First-principles data

| formula | symmetry | theory | remark | average electron effective mass [m_0] |
|---|---|---|---|---|
| InAl6P7 | Imm2 | r2SCAN | doubtful | 0.34 |
| TiSi<sub>4</sub>C<sub>5</sub> | I-4m2 | GFN1-xTB (tight binding) | doubtful | 5.24 |
| VLiS<sub>3</sub> | Cm | optB88-vdW | - | 1.55 |
| Zn<sub>3</sub>MgSTeSe<sub>2</sub> | Pmm2 | GLLB-SC | - | 0.16 |
| PbZr<sub>3</sub>Ca<sub>4</sub>O<sub>12</sub> | Im-3m | HSE06 | - | 0.36 |
| Y<sub>4</sub>MgSe<sub>7</sub> | Cm | vdW-DF-cx | - | 0.53 |
| ZnSnF<sub>6</sub> (zinc hexafluorostannate) | Fm-3m | MS1 | - | 0.44 |
| VY<sub>2</sub>AsO<sub>8</sub> | I-4m2 | PBEsol | - | 2.10 |
| AlRhZrMg | F-43m | HSE06 | - | 0.72 |
| Sc<sub>2</sub>S<sub>2</sub>Te | Immm | LAK | - | 0.75 |
| NbCaNO<sub>2</sub> | I4cm | vdW-DF3-opt1 | doubtful | 0.57 |
| Pb5SnTe6 | C2/m | HSE06 | doubtful | 0.14 |
| Ba2AgO2F | R-3m | HSE06 | - | 0.86 |
| BiSbAlS<sub>4</sub>Cl | Cm | HSE06+D3(BJ) | - | 0.32 |
| GeB<sub>2</sub>ZrS<sub>3</sub>O<sub>3</sub> | P1 | PBEsol | - | 1.66 |
| MgBaOPo | P6<sub>3</sub>mc | PBEsol+U | - | 0.17 |